We ran DFT-LDA on MnFeCo (Cmmm, no. 65) (1/1 SL) (remark: doubtful: it includes the strain energy of another functional's geometry) and found that its ΔHf is 0.1 eV per atom.